m-zirconium dioxide, (Vac(O) + Cl(O)) complex, charge -2, spin 1/2, on the O site with 4 Zr at a mean 2.21 Å and the O site with 3 Zr at a mean 2.09 Å, about C1 symmetry, nucleus: Zr with 6 O at 2.06 to 2.26 Å, 3.47 Å from the atom with the most spin by PBEsol on HSE06 geometries (remark: not checked against measurements) → quadrupole interaction constant eQV_zz/h for zirconium-91 -38.0 MHz
HfZrO4 in Pc, Sb on Hf's site, polar orthorhombic phase, Hf and Zr in alternate (001) planes, charge -2, spin 1/2, about C1 symmetry, nucleus: Zr with 7 O at 2.13 to 2.35 Å, with the most spin by DD-PBE0 on HSE06 geometries (remark: not checked against measurements; this charge is never the stable one; a lower, rearranged state exists; the sign means little, as η is near 1) → quadrupole interaction constant eQV_zz/h for zirconium-91 -24.6 MHz